{"formula": "Li₈O₆Sn", "sg": "R3̄", "xc": "PBEsol", "remark": "doubtful", "hole effective mass mh* harmonically averaged over directions [m_e]": 2.048}